First-principles data

* hexagonal BN, C–Mg complex (C(N)–Mg(B)), at the measured lattice, charge 0, C1 symmetry, atom: the defect's C, with 2 B and 1 Mg as neighbours: r2SCAN ωE (stiffest axis, all other atoms clamped) 1116 cm-1, middle principal Einstein frequency of the atom with the rest of the lattice held fixed 627 cm-1, lowest principal Einstein frequency of the atom with the rest of the lattice held fixed 312 cm-1
* o-HfO2 (Pca21), C–Ta complex (C(O)–Ta(Hf)), charge -3, at a 4-fold site of O, C1 symmetry, atom: the defect's C, with 1 Ta, 3 Hf and 1 O as neighbours: r2SCAN ωE (stiffest axis, all other atoms clamped) 826 cm-1, middle principal Einstein frequency of the atom with the rest of the lattice held fixed 680 cm-1, lowest principal Einstein frequency of the atom with the rest of the lattice held fixed 644 cm-1
* C (Fd-3m), O–S complex (O(C)–S(C)), charge +1, Cs symmetry, atom: the defect's O, with 2 C as neighbours: HSE06 at r2SCAN's lattice ωE (stiffest axis, all other atoms clamped) 967 cm-1
* 4H-CSi, Ti–C complex (Ti(Si)–C(i)), 4H polytype, charge -1, Cs symmetry, atom: the defect's C, with 1 C, 1 Si and 1 Ti as neighbours: r2SCAN ωE (stiffest axis, all other atoms clamped) 1241 cm-1, middle principal Einstein frequency of the atom with the rest of the lattice held fixed 690 cm-1, lowest principal Einstein frequency of the atom with the rest of the lattice held fixed 329 cm-1